With rVV10, we obtain for triclinic C$_{22}$H$_{24}$S$_{2}$ (space group P-1) (at 1 gigapascals) (remark: doubtful) a m$_{e}$* of 5.47 m0. Calculations on orthorhombic Cu$_{3}$BrI$_{2}$ (space group Imm2) with r2SCAN yield a m$_{e}$* of 0.19 m0. Calculations on Li2GeO3 (space group Cc) with PBEsol yield a m$_{e}$* of 0.50 m0. With PBEsol, we obtain for wolframite-type ScTaO4 (space group P2/c) (+2.4% uniaxial strain along [010]) a m$_{e}$* of 1.53 m0. With r2SCAN+rVV10, we obtain for orthorhombic Ta$_{2}$NaKO$_{6}$ (space group Amm2) a m$_{e}$* of 0.42 m0. Calculations on monoclinic GaLi$_{3}$H$_{6}$ (space group C2/m) with vdW-DF2 yield a m$_{e}$* of 0.50 m0. Calculations on BeIn2SiN4 (space group I-42m) with mBJ yield a m$_{e}$* of 0.27 m0. Calculations on Pb4SnSe2Te3 (space group R-3m) with r2SCAN yield a m$_{e}$* of 0.20 m0.